According to r2SCAN+rVV10, BiSnSe (Cm) has a volume of 30.3 Å³/atom.
According to r2SCAN+U, Sr4CrRe2O12 (R-3m) has a volume of 12.3 Å³/atom.
At the DFT-r2SCAN level, ZrPd4Au4 (I4/mmm) shows a volume of 16.6 Å³/atom.
According to r2SCAN+U, K$_2$InPuBr$_6$ (P2$_1$/c) has a volume of 37.0 Å³/atom.